Computed values

PBEsol on HSE06 geometries gives O-site F paired with O-site F in HfZrO₄ (hafnium zirconate) (Pc) (polar orthorhombic phase, Hf and Zr in alternate (001) planes, charge +1, spin 1/2, on the O site with 1 Hf and 2 Zr at a mean 2.11 Å and the O site with 2 Hf and 1 Zr at a mean 2.11 Å, about C1 symmetry, nucleus: Hf with 7 O at 2.06 to 2.32 Å, 3.27 Å from the atom with the most spin) (remark: hardly checked against measurements for such a metal; this charge is never the stable one; the isotropic part lacks core polarization) an isotropic ¹⁷⁷Hf hyperfine coupling a of -4.72 MHz and an axial ¹⁷⁷Hf hyperfine coupling b (A∥ = a + 2b) of 2.07 MHz. PBEsol ΔSCF on r2SCAN geometries predicts that substitutional Te paired with substitutional Te in diamond cubic elemental silicon (charge +2, atom: Si with 3 Si at 2.33 to 2.35 Å and 1 Te at 2.58 Å, 2.6 Å from the defect) (remark: such values missed their lab check; one k-point can split like atoms by about 0.3 eV; the frozen core may make Si's shifts 10 to 20% too large) has a core-level Si 2p binding-energy shift (relative to the perfect crystal) of 0.98 eV. BEEF-vdW on rev-vdW-DF2 geometries gives an ordered monolayer of the carboxylic acid C8H8O2 (R-COOH → RCOO* + ½ H2, R = benzyl) on bare W(110) surface (Γ = 4.72 molecules nm⁻², 2/cell) (remark: not checked against measurements) a work function of the uncoated surface of 5.06 eV. harmonic transition-state theory on RPBE//rev-vdW-DF2 gives the surface step (CH₃)₂NNH₂* → N(CH₃)₂* + NH₂* on Mo (110) precovered by 2.3 (Cp) per nm² (supercell area of 1.75 nm²) (remark: may be too fast, as any rise to the separated fragments isn't counted; the reactant is unbound in this method, so this means little) a log10 of the forward rate constant in s⁻¹ (200 °C) of 10.5, a log10 of the forward rate constant in s⁻¹ (300 °C) of 11.0 and a log10 of the forward rate constant in s⁻¹ (400 °C) of 11.4. HSE06 on r2SCAN+rVV10 geometries gives h-BN-like ZnO with 25% Be substitution on the cation sublattice, layers constrained to be planar (Zn₃₆Be₁₂O₄₈ SQS supercell, one configuration, coherent with wurtzite (0001) at -2% biaxial strain) (remark: this method missed its lab check) a calculated band gap (counting any defect levels) of 3.32 eV. PW6B95-D3(BJ)//ωB97X-D3(BJ) predicts that the gas-phase silylation Ru(acac)2(CO)2 + SiH2Cl2 → Ru(SiHCl2)(acac)(CO)2 + Hacac (Hacac: acetylacetone (enol), acac: acetylacetonate) (remark: not checked against measurements) has a reaction enthalpy at 298 K of -20.9 kJ/mol. rev-vdW-DF2 predicts that an ordered monolayer of the phosphonic acid C12H27O3P (R-PO(OH)2 → RPO3H* + H*, R = dodecyl, H* on a surface anion) on pristine (110) surface of rutile SnO₂ (Γ = 3.11 molecules nm⁻², 2/cell) (remark: this kind of calculation missed its lab check; sensitive to the slab's thickness; such changes were mostly too negative; a proton has passed between the heads, so the equation gives their average form) has a change in work function on coating (the step in the vacuum level, with no band bending) of -1.35 eV. r2SCAN with a full core hole gives an O atom (neighbours Zn at 2.02 Å (which has 5 O), Zn at 2.03 Å (5 O), In at 2.11 Å (5 O), In at 2.26 Å (6 O)) in amorphous InGaZnO_x (In/Ga/Zn molar ratio 4/1/1) (no defects, quench #7, broadening = 1 eV, energy calibrated to expt. ZnO peak) (remark: such values missed their lab check; a learned potential made the glass) an onset of the O K-edge absorption (where the cross-section reaches 0.25 Mb) of 531.68 eV, a centroid of the O K-edge absorption (over 528 to 548 eV) of 538.43 eV, a peak energy of the O K-edge absorption (1st of 3 peaks) of 533.9 eV, a peak energy of the O K-edge absorption (2nd of 3 peaks) of 537.1 eV and a peak energy of the O K-edge absorption (3rd of 3 peaks) of 540.2 eV. r2SCAN with a full core hole gives an O atom (neighbours Ga at 1.83 Å (which has 4 O), Ga at 1.88 Å (4 O), Zn at 2.03 Å (4 O)) in amorphous InGaZnO_x (In/Ga/Zn molar ratio 1/3/2) (no defects, quench #6, broadening = 1 eV, energy calibrated to expt. ZnO peak) (remark: not checked against measurements; a learned potential made the glass) a peak cross-section of the O K-edge absorption (1st of 2 peaks) of 1.28 Mb and a peak cross-section of the O K-edge absorption (2nd of 2 peaks) of 1.24 Mb. PBEsol predicts that vacancy-compensated Ba-doped Pca2₁ Hf₀.₅Zr₀.₅O₂, Ba on 3.12% of cation sites and vacancies on 1.56% of O sites ((001) film, 0% biaxial strain, Zr₁₆Hf₁₅BaO₆₃ SQS cell, homogeneous polarization switching via the tetragonal phase) (remark: the same calculation in r2SCAN+rVV10 missed its lab check; the tetragonal structure is no minimum here, so the path may pass by others; real films switch at far lower fields) has an intrinsic coercive field from the path's steepest slope (forward) of 12.1 MV/cm and an intrinsic coercive field from the path's steepest slope (backward) of 5.9 MV/cm. r²SCAN predicts that Hf-site Si paired with a vacant O site in monoclinic hafnium dioxide (P2₁/c) (O site with 3 Hf ligands, mean bond length 2.08 Å, net spin moment 1 μB when the charge is +1 and 0 μB when it is 0, metastable geometry at charge 0) (remark: one charge is never the lowest (negative U); the host also self-traps holes; such barriers missed their lab check, and real ones can be far lower) has a classical capture barrier from the configuration-coordinate curves (hole capture at charge 0) of 0.73 eV and a Marcus capture barrier (hole capture at charge 0) of 1.01 eV. HSE06 on r2SCAN+rVV10 geometries predicts that Pbca-Hf₀.₅Zr₀.₅O₂ (antipolar orthorhombic polymorph) (film constrained in plane to the (011) net of the polar phase, biaxially strained by -2%, own lowest-energy orientation, alloy modeled by one Hf₁₆Zr₁₆O₆₄ SQS) (remark: not checked against measurements) has a highest filled level relative to the polar Pca21 film's (aligned at the anions) of -0.13 eV and a lowest empty level relative to the polar Pca21 film's (aligned at the anions) of -0.13 eV. r²SCAN predicts that an O atom (bonded to 1 In and 2 Ga; 3.01 Å from the defect) at an O vacancy (charge 0; the missing O was bonded to 1 In and 2 Ga; nearest metals Ga at 1.5 Å, Ga at 1.7 Å, In at 2.2 Å, Ga at 3.5 Å and Ga at 3.6 Å) in amorphous In-Ga oxide (In:Ga = 1:5) (remark: such values missed their lab check; a learned potential made the glass) has a quadrupole coupling C_Q of ¹⁷O of 3.96 MHz and a field-gradient asymmetry η of 0.32. RPBE predicts that molybdenum atom in place of aluminum at the Σ5 [001](310) symmetric tilt grain boundary in L12 Al₃Sc (solute concentration at the boundary of 1 atom/1.06 nm²) (remark: not checked against measurements) has a Rice-Wang change in the work of separation per solute atom (negative if embrittling) (solute at its most stable site on either fracture surface) of 0.93 eV. RPBE//r2SCAN+rVV10 predicts that the etch step (*N)2(*NH)SiF + HF(g) + H2O(g) → (*N)2SiF2···*NH2 + H2O(g) (HF adding across the Si-N back bond (to *NH), with H2O as the proton's relay) on β-Si₃N₄(0001) terminated with 6.0 NH₂/nm² and 6.0 NH/nm² (1.50 nm² supercell) (remark: r2SCAN+rVV10 missed its lab check on barriers; a lower path may exist) has an activation barrier (from the adsorbed state) of 1.49 eV, a transition-state energy (relative to the separated reactants) of 0.89 eV, a reverse barrier (from an intermediate) of 0.94 eV and an overall barrier (largest rise from any state to a later one, desorption included) of 1.49 eV. r2SCAN+rVV10 predicts that the band of the antisymmetric deformation of CH3 bonded to O (4 modes per cell) at the reacting site after the step O-H* + O-Hf(OMe)3* → (O)2Hf(OMe)2* + MeOH (earlier: Hf(OMe)4 monomer binds at O-H and loses OMe as MeOH) on amorphous SiO₂ with 4.1 OH/nm² (1.5 nm² surface cell) (remark: such values missed their lab check in r2SCAN+rVV10; one small patch, and a learned potential made the glass; the product may have lower forms) has a harmonic wavenumber of the band's lowest mode of 1485 cm-1, a harmonic wavenumber of the band's highest mode of 1503 cm-1, a harmonic wavenumber (as seen by a field normal to the surface) of 1494 cm-1 and a harmonic wavenumber (as seen by a field parallel to the surface) of 1489 cm-1. harmonic transition-state theory on optB88-vdW//rev-vdW-DF2 predicts that the reaction Ir(C2H4)2(Cp)* → Ir(C2H4)(Cp)* + C2H4* on Ir(111) (remark: the same calculation in rev-vdW-DF2 missed its lab check on barriers; an adsorbate's ring lies on the surface, and has nearly left its metal; only an estimate, as no saddle converged) has a log10 of the backward rate constant in s⁻¹ (300 °C, per site at unit coverages) of -15.7. PBEsol on rescaled r2SCAN geometries gives interstitial He in RuSi (Pm-3m) (most stable site, He next to 1 Si and 1 Ru, He taken from He gas) (remark: not checked against measurements) a solution energy (without zero-point energy) of 5.92 eV and a solution energy (with zero-point energy from r2SCAN) of 6.05 eV. r2SCAN on HSE06 geometries gives Mg-site Pb in MgO (magnesia) (Fm3̄m) (charge: +1 e, spin state: S = 1/2, approximate point group: m-3m (Oh)) a net spin on all the Mg atoms of 0.03 electrons, a net spin on all the O atoms of 0.69 electrons and a net spin on all the Pb atoms of 0.28 electrons. r2SCAN+rVV10 gives a short-circuited TiN(111)/Al₀.₆₇Sc₀.₃₃N(0001)/TiN(111) capacitor with a wurtzite film and Ti-terminated electrodes (8 cation planes thick, ordered alloy with zigzag chains of the rarer cation, rock-salt TiN strained to fit the film, abrupt single-domain model, polarized from bottom to top, with one N moved from the film's outermost layer into the electrode at the bottom interface, one per 55 Å², neutral cell) (remark: not checked against measurements; the electrode is strained by up to 5.6%) a distance from the emptied site to the nearest Ti (after relaxation) of 2.16 Å, a distance from the emptied site to the nearest Sc (after relaxation) of 2.04 Å, a distance from the emptied site to the nearest N (after relaxation) of 2.86 Å, a distance from the emptied site to the nearest Al (after relaxation) of 1.74 Å, a distance from the moved N to the nearest Ti (after relaxation) of 1.89 Å and a distance from the moved N to the nearest N (after relaxation) of 1.30 Å. LC-ωPBE-D3(BJ)/SMD//B3LYP-D4 predicts that the aqueous cleavage of the Ge-O bond of Ge(GeH3)2(OH)-OGeH3 (a cluster model of germanium's native oxide) by HF with H3O⁺ (with 3 extra waters treated explicitly, 1 mol L⁻¹ preassembled etchant, direct pathway involving no adduct) (remark: this method missed its lab check; the change with temperature is unreliable; a lower path may exist) has a log10 of the Eyring rate per bond in s⁻¹ (80 °C, 1 mol/L of preassociated etchant) of 8.5. r²SCAN gives the N-decorated Σ7(321)/[1̄11] STGB in fcc-Cu (number of solute atoms per unit GB area = 1.05 nm⁻²) (remark: this method missed its lab check) a segregation energy from its most stable site in bulk Cu (negative if bound) (most stable site) of -0.58 eV. RPBE//r2SCAN+rVV10 gives the reaction HBr(g) → Br(surface) + 1/2 H2(g) on initially bare Ru(10-10), after adsorbing 13.1 Br per nm² (0.92 nm² cell) (remark: r2SCAN+rVV10 missed its lab check; a rebuilt layer, which a real surface needn't reach; its electronic state is in doubt; r2SCAN+rVV10's magnetism here may be an artefact) a mean reaction energy (from zero up to this coverage) of -0.49 eV. r²SCAN gives Ni diffusing by the vacancy mechanism in RhAl (rhodium aluminide) (Pm3̄m) (at a Rh lattice site with a paired Rh vacancy, rich limits bounded by the pure elements or by spontaneously forming vacancies, no competing compounds included) (remark: this method missed its lab check; an upper bound; diffusion in real samples may be far faster) an activation energy of diffusion with equilibrium vacancies (Rh-rich) of 5.24 eV and an activation energy of diffusion with equilibrium vacancies (Al-rich) of 3.45 eV. r²SCAN predicts that Al-site C paired with Al-site Y in alpha-aluminium oxide (R3̄c) (in the q = -1 charge state) (remark: such values missed their lab check) has an initial-state O 1s binding-energy shift from the perfect crystal (one atom 4.3 Å from the defect's centre) of -0.94 eV. HSE06 predicts that a sulfur–zinc divacancy in zinc-blende ZnS (F4̄3m) (ground-state configuration in each charge state) (remark: not checked against measurements) has a lowest principal value of the elastic dipole (positive if it expands the crystal) (charge 0) of 0.4 eV, a middle principal value of the elastic dipole (positive if it expands the crystal) (charge 0) of 3.1 eV and a highest principal value of the elastic dipole (positive if it expands the crystal) (charge 0) of 3.1 eV. DD-PBE0 on HSE06 geometries gives Ge-site Mn in argutite (germanium oxide) (charge 0, spin 3/2, about D2h symmetry, nucleus: Mn with 6 O at 1.88 to 1.91 Å, part of the defect and with the most spin) (remark: not checked against measurements) a quadrupole coupling eQVzz/h of ⁵⁵Mn of -13.8 MHz. LAK on r2SCAN geometries gives an O atom (bonded to 3 In at 2.05 to 2.14 Å) in In-Zn-O in the amorphous phase (In:Zn at. ratio 2:1) (pristine structure from quench run 5) (remark: such values missed their lab check; a learned potential made the glass) a quadrupole coupling C_Q of ¹⁷O of 5.55 MHz. rev-vdW-DF2 predicts that an ordered monolayer of the carboxylic acid C11H5F17O2 (R-COOH → RCOO* + ½ H2, R = 1H,1H,2H,2H-perfluorodecyl) on bare Ni(111) surface (Γ = 2.4 molecules nm⁻², 1/cell) (remark: this kind of calculation missed its lab check; such tilts were far too large) has a tilt of the tails from the surface normal of 57 degrees. r2SCAN+rVV10//rev-vdW-DF2 gives the CH₂CH₂CH₂CHCH ring adsorbed on Hf/N-terminated HfN(100) (remark: the same calculation in rev-vdW-DF2 missed its lab check on binding energies) a harmonic free energy of adsorption at 10 Pa (200 °C) of -0.34 eV, a harmonic free energy of adsorption at 10 Pa (300 °C) of -0.06 eV and a harmonic free energy of adsorption at 10 Pa (400 °C) of 0.21 eV. PBE0-D3(BJ)//ωB97X-D3(BJ) predicts that gaseous Se(NH2)(NEt2) (name: amido(diethylamido)selenium) (remark: not checked against measurements; the ion is at best metastable) has an adiabatic ionization energy of 7.07 eV, an adiabatic electron affinity of -0.01 eV and an anion vertical detachment energy of 1.53 eV. PBEsol + harmonic transition-state theory on rescaled r2SCAN geometries and vibrations predicts that Nᵢ diffusion in Mo₂C (molybdenum hemicarbide) (Pbcn) (N on the C site with that atom kicked out in the ground state, along the fastest diffusion direction, [001], at 1 bar N₂, assuming a dilute solution and no compound formation) (remark: not checked against measurements; the lowest interstitial has a host atom off its site, which may take a high barrier to reach; in the undisturbed crystal it would dissolve less, bind to vacancies more strongly and perhaps move faster; one saddle of the network is mostly a move of host atoms, with an assumed prefactor; reaching this path from the most stable site may cost more) has a log10 of the permeability in atoms/(m s) (100 °C) of -9.7, a log10 of the permeability in atoms/(m s) (400 °C) of 2.6 and a log10 of the permeability in atoms/(m s) (800 °C) of 8.4.